## HfS₂Se₆SiSn₂ (Cm)
r2SCAN+D3(BJ) results
cell volume per atom: 24 A^3/atom